Calculated properties

compound, space group, case, theory, remark, total spin moment per cell [Bohr magnetons]
Ti3CoPd2, "P4/mmm, tetragonal", "neutral palladium monovacancy (V_Pd), supercell size: 24 atoms", PBEsol, doubtful, 2.183